Pu2C3-type C$_3$Y$_2$ was studied in DFT (r2SCAN) (remark: has imaginary modes; without LO-TO splitting), where its highest zone-center phonon frequency equals 1454 cm⁻¹. tetragonal O$_4$PdV [I4$_1$md] was studied in DFT (r2SCAN), where its mean phonon frequency equals 391 cm-1, its Debye temperature of the mean phonon frequency equals 749 K, its widest phonon gap equals 0 cm-1, its zero point energy equals 72.7 meV/atom and its isochoric specific heat at 298 K equals 0.496 J/(g K).